First-principles data

With PBEsol, we obtain for a (0001)-oriented hexagonal PtCu3 surface (space group P63/mmc, #194) (8.4-Å-thick slab) a calculated band gap of 0.0 eV. Experiment gives bulk PtCu3 (disordered fcc (A1), Fm-3m) a band gap of 0 eV (metallic, no gap).
Calculations on a nanosheet of rhombohedral ordered Hf0.25Zr0.75Se2 (space group R-3m, #166) (2-layer) with GLLB-SC yield a calculated band gap of 1.1 eV.
Calculations on the (010) surface of BiGaSe3 (space group P21/m) (11.7 Å film) with HSE06 (remark: doubtful: the cells may differ in a second way, such as a distortion that only some of them made, so their differences needn't come from the stated change) yield a calculated band gap of 1.8 eV.
Calculations on a (101)-oriented film of W2Cr (~12 Å slab cut parallel to {310} of the cubic parent structure, with Si occupying the outermost W sites) with HSE06 yield a calculated band gap of 0.0 eV.
With HSE06, we obtain for a (001)-oriented orthorhombic calcium peroxide surface (space group Immm, #71) (13.7-Å-thick slab) a calculated band gap of 4.1 eV.
Calculations on a (110)-oriented cubic ZrPdNiSn surface (space group F-43m, #216) (6.8-Å-thick slab) with r²SCAN yield a calculated band gap of 0.0 eV.
With r2SCAN+SOC, we obtain for rhombohedral Ca4Pt3Ag (space group R-3m, #166) a calculated band gap of 0.0 eV.
Calculations on Mg4SiGe (space group P4/mmm) with WC yield a calculated band gap of 0.0 eV.
With HISS, we obtain for a (10-11)-oriented rhombohedral Nb6Ni7 surface (space group R-3m, #166) (4.1-Å-thick slab) a calculated band gap of 0.0 eV.
With PBEsol, we obtain for tetragonal BaAlGeF (space group P4/nmm, #129) a calculated band gap of 0.0 eV.
Calculations on a (001) film of Ca4LaSe5 (about 15 Å thick ({100} on the underlying cubic axes), with Mg for the outermost Ca) with HSE06 yield a calculated band gap of 0.0 eV.
With TM, we obtain for trigonal PtPd3Te8 (space group P-3m1, #164) a calculated band gap of 0.0 eV.
Calculations on monoclinic V5Mo (space group C2/m, #12) with HSE06 yield a calculated band gap of 0.0 eV.
With HSE03, we obtain for a (110)-oriented tetragonal RhSn4 surface (space group I41/acd, #142) (8.9-Å-thick slab) a calculated band gap of 0.0 eV.
With r²SCAN, we obtain for tetragonal CrPd4 (space group I4/m, #87) (remark: not the ground state) a calculated band gap of 0.0 eV.
With HSE06, we obtain for trigonal RbCrSe2 (space group P-3m1, #164) a calculated band gap of 1.6 eV.
With optPBE-vdW, we obtain for rhombohedral ScHfP2 (space group R-3m, #166) a calculated band gap of 0.0 eV.
Calculations on monoclinic Sn5Se5S (space group C2/m, #12) with HSE12s yield a calculated band gap of 0.0 eV.
With r2SCAN+SOC, we obtain for a (100)-oriented monoclinic Hf2Zr2Nb3N7 surface (space group C2/m, #12) (9.9-Å-thick slab) a calculated band gap of 0.0 eV.
Calculations on a (110)-oriented tetragonal MgZrN2 surface (space group I41/amd, #141) (4.7-Å-thick slab) with HISS yield a calculated band gap of 1.3 eV.
With HSE06, we obtain for a (110)-oriented tetragonal Ru2IrSi3 surface (space group P4/mmm, #123) (6.3-Å-thick slab) a calculated band gap of 0.0 eV.
Calculations on HfAl3 (space group Fmmm) with BEEF-vdW yield a calculated band gap of 0.0 eV. Experimentally, HfAl3 (I4/mmm) has a band gap of 0 eV (metallic, no gap).
With PBEsol, we obtain for orthorhombic Cu3SbTe4 (space group Pmn21, #31) a calculated band gap of 0.0 eV.
Calculations on a (110)-oriented monoclinic TaW5 surface (space group C2/m, #12) (6.0-Å-thick slab) with r2SCAN+SOC yield a calculated band gap of 0.0 eV.
Calculations on a (11-20)-oriented rhombohedral ordered In0.25Ga0.75As0.25Sb0.75 surface (space group R3m, #160) (4.3-Å-thick slab) with HISS yield a calculated band gap of 1.9 eV.
With LDA, we obtain for a (100)-oriented monoclinic Mn2Pd3Au6 surface (space group C2/m, #12) (8.6-Å-thick slab) a calculated band gap of 0.0 eV.
With r²SCAN, we obtain for hexagonal TiNbGe (space group P-62m, #189) a calculated band gap of 0.0 eV.
With HSE06, we obtain for the (010) surface of Mg2Cd3Se2Te3 (space group Imm2) (8.9 Å film) a calculated band gap of 2.4 eV.
Calculations on monoclinic ordered W0.5Mo0.5S0.5Te1.5 (space group Pm, #6) with HSE06+D3 yield a calculated band gap of 1.2 eV.
Calculations on hexagonal FeAl6Ge2 (space group P-62m, #189) with HSE12 yield a calculated band gap of 0.0 eV.
With HSE06, we obtain for a (001)-oriented film of ordered Mg2In2.5Ga0.5 (ca. 14 Å thick, in the ordered crystal's own setting, outermost In sites occupied by Al) a calculated band gap of 0.0 eV.
Calculations on a (11-20)-oriented hexagonal KZnP surface (space group P63/mmc, #194) (4.0-Å-thick slab) with LDA yield a calculated band gap of 1.4 eV.